r2SCAN predicts that Cu at the Σ11 (113)[1-10] STGB of Rh (fcc) (solute in place of Rh, solute density per area 2.78 nm⁻²) has a shortest Cu-Rh distance of 2.50 Å, a Bader charge of the Cu solute of 0.23 e and an expansion normal to the boundary, relative to the clean one of -0.03 Å.